Computed values

According to r2SCAN, FeCoNi4 in P2_1/m has a d_NN(Ni–Ni) of 2.44 angstrom, a shortest Co–Ni distance of 2.46 angstrom and a shortest Fe–Ni distance of 2.46 angstrom.
According to r2SCAN, Y2CuAl2 in C2/m has a shortest Cu–Al distance of 2.50 angstrom, a shortest Y–Al distance of 3.07 angstrom and a shortest Y–Cu distance of 3.07 angstrom.
According to r2SCAN, CaYAuIn in P4mm has a shortest Y–Au distance of 3.03 angstrom, a shortest Ca–Au distance of 3.20 angstrom and a shortest Y–In distance of 3.30 angstrom.
At the r2SCAN level, CaCuIn in Pnma shows a shortest Cu–In distance of 2.72 angstrom and a shortest Ca–Cu distance of 3.09 angstrom.
At the r2SCAN+U level, Ba2MgFeO6 in Fm-3m shows a shortest Fe–O distance of 1.87 angstrom, a shortest Mg–O distance of 2.12 angstrom and a shortest Ba–O distance of 2.82 angstrom.
At the r2SCAN+rVV10 level, C12H14Cl2N6O4 in P-1 shows a shortest H–N distance of 1.02 angstrom, a shortest C–H distance of 1.08 angstrom, a shortest O–N distance of 1.21 angstrom, a shortest C–O distance of 1.22 angstrom, a d_NN(N–N) of 1.34 angstrom and a d_NN(C–C) of 1.39 angstrom.
According to r2SCAN+U, SrFeRhO6 in P312 has a shortest Fe–O distance of 1.85 angstrom, a shortest Rh–O distance of 1.94 angstrom and a shortest Sr–O distance of 2.52 angstrom.
According to r2SCAN, Hf3Pt4Bi2Sb2 in I-42m has a shortest Pt–Sb distance of 2.69 angstrom, a shortest Hf–Pt distance of 2.70 angstrom and a shortest Pt–Bi distance of 2.85 angstrom.